[PBEsol+D3(BJ)] montroydite (HgO) (Pnma), +1.5% uniaxial strain along [100], other dimensions held (remark: doubtful: it relaxed to a cell whose proportions differ from the given one's by over 8%): lowest zone-center optical phonon frequency (negative if imaginary) = 43.86 cm^-1
[DFT-HSE06] Mg12Zn2In3Ga (P-6): V/N = 21.3 Å³/atom
[DFT-r2SCAN] NiAgAl4 (P3m1) (remark: doubtful): average DOS within approximately ±0.2 eV of the Fermi level = 0.290 states/eV per atom
[DFT-PBEsol] Ce2CuO4 (I4/mmm): crystallographic density Dx = 7.495 g cm⁻³, average nearest-neighbor distance = 2.170 Å, unit-cell edge length a = 3.921 Å, cell parameter along the c axis = 11.75 Å, avg. NN distance at the Ce site (8 neighbors) = 2.456 Å